Calculated properties

crystal & symmetry & system & theory & remark & result \\
\hline
TaPd6Al & P4/mmm & Ag substituting for Pd (next to 4 Al and 8 Pd), 1 in 24 & r2SCAN meta-GGA & - & DOS within ~0.4 eV of EF 0.336 states/eV per atom \\
Ir4CoAl5 & P4/mmm & (110) surface, 6.3 Å thick film & BEEF-vdW & - & magnetic moment per atom 0.0 Bohr magnetons per atom \\
Co2NiCu5 & Pmm2 & neutral Cu-on-Ni antisite, 32-atom cell, from the pure elements & r2SCAN meta-GGA & - & ΔEf -0.1 eV \\
Hf2Rh2Au & P4/mbm & (100) surface, 11.0 Å film & HSE12 & doubtful: it includes the strain energy of another functional's geometry & surface energy 1.9 J/m² \\
CaMgIn & P-62m & - & PET-OMAD-S (machine-learned potential) & - & elastic stiffness constant C44 32.05 GPa; VRH Poisson's ratio 0.302; speed of sound (longitudinal, polycrystalline) 3.925 km/s; transverse wave speed cT in a polycrystalline solid 2.091 km/s; θD^el 233.0 K \\
YZnSbO & P4/nmm & neutral Sb interstitial, 32-atom cell & r2SCAN meta-GGA & - & maximum displacement of a host atom from its unrelaxed position 1.341 Å \\
Cs2CdGeTe4 & I-42m & - & DFT (PBEsol) & - & E_form -0.6 eV per atom \\
YAlGe & I4/mmm & Ga dopant on an Al site, 1/10 substitution & r2SCAN meta-GGA & - & DOS within ~0.4 eV of EF 0.398 states/eV per atom \\
Rh5PtNi2 & I4/mmm & - & DFT (PBEsol) & - & DOS within ~0.4 eV of EF 1.446 states/eV per atom; degree of spin polarisation around EF -13.04 %; maximum local spin moment 0.832 Bohr magnetons \\
Sc2Ni3Ge2 & Cm & - & DFT (PBEsol) & - & DOS within ~0.4 eV of EF 0.643 states/eV per atom \\
MgSc6Sn & P-6m2 & - & r2SCAN meta-GGA & - & E_form -0.2 eV per atom \\
KHBr2 & P6_3/mmc & neutral Br vacancy, 32-atom supercell & WC & - & net magnetic moment of the simulation cell (spin only) 1 Bohr magnetons; maximum local spin moment 0.694 Bohr magnetons \\
Ir2CoPt & R3m & (11-20) surface, 8.1 Å thick film & r2SCAN meta-GGA & - & DOS within ~0.2 eV of EF 1.111 states/eV per atom; degree of spin polarisation around EF -12.15 %; maximum local spin moment 2.223 Bohr magnetons \\
Y8Sb3Te4S & R-3m & Ge substituting for Sb, 1 in 6 & r2SCAN meta-GGA & - & substitution energy 0.0 eV \\
Ba7Sr4Ca & P-3m1 & (10-10) surface, 17.5 Å thick film & DFT (PBEsol) & - & theoretical electronic band gap 0.0 eV \\
Ti3VC2N2 & Cm & (010) surface, 5.9 Å thick film & DFT (PBEsol) & - & DOS within ~0.2 eV of EF 0.503 states/eV per atom \\
Mn4CoAl5 & P4/mmm & (110) surface, 3.9 Å thick film & HSE06 hybrid DFT & - & workfunction 4.3 eV \\
Zr2AsN & P4/mmm & (110) surface, 5.0 Å thick film & DFT (PBEsol) & - & surface energy 0.1 J/m² \\
SrInBi2 & P4/mmm & neutral antisite Sr on the In sublattice, 32 atoms per supercell, pure elements as reference & DFT-LDA & doubtful: it includes the strain energy of another functional's geometry & ΔEf -1.4 eV \\
Pb6S2Se3Te & P-3m1 & neutral Se vacancy (site 1 of 2), 48 atoms per supercell, pure elements as reference & DFT-LDA & doubtful: it includes the strain energy of another functional's geometry & ΔEf 2.4 eV \\
TaRh2Ga & P4/mmm & - & DFT-LDA & - & theoretical electronic band gap 0.0 eV \\
W2IrRh5 & Amm2 & - & PET-OMAD-S (machine-learned potential) & - & bulk modulus K 304 GPa \\
In2S5 & Cc & neutral S vacancy (site 3 of 5), 28-atom supercell & HISS & - & theoretical largest gap near EF 2.290 eV; theoretical energy gap between occupied and unoccupied states 2.290 eV \\
YAlSi2 & P-3m1 & (10-11) surface, 16.9 Å thick film & MS1 & doubtful: it includes the strain energy of another functional's geometry & surface energy 1.3 J/m² \\
Ti2Nb3Ge3 & P6_3/mcm & Mo dopant on a Ti site, 1/8 substitution & r2SCAN meta-GGA & - & substitution energy 0.7 eV \\
In3Te & R-3m & neutral interstitial C, 28-atom supercell & DFT-LDA & - & DOS within ~0.4 eV of EF 0.385 states/eV per atom \\
SrHgO2 & - & (11-20) film, about 12 Å thick & r2SCAN meta-GGA & - & ionization potential 4.6 eV \\
CdZn3Sn2O8 & R-3m & neutral Zn-on-Sn antisite, 28-atom cell & vdW-DF-cx & doubtful: a missing or small moment may come from starting with too little spin, or none & net magnetic moment of the simulation cell (spin only) 0.000 Bohr magnetons; maximum local spin moment 0.000 Bohr magnetons \\
MgAg3 & P6_3/mmc & (0001) surface, 9.5 Å thick film & BEEF-vdW & doubtful & DOS within ~0.2 eV of EF 0.351 states/eV per atom \\
ordered Cd0.2Zn0.8Te & Cm & - & GW (G0W0 from PBEsol) & - & theoretical largest gap near EF 1.742 eV; theoretical energy gap between occupied and unoccupied states 1.742 eV \\
VPd3Cu2 & - & film with its surfaces parallel to the (101) planes, thickness ≈ 13 Å, indexed as {301} in the underlying tetragonal cell & r2SCAN meta-GGA & - & DOS within ~0.2 eV of EF 0.699 states/eV per atom \\
LaTiO3 & C2/m & - & AM05 & - & DOS within ~0.2 eV of EF 0.276 states/eV per atom \\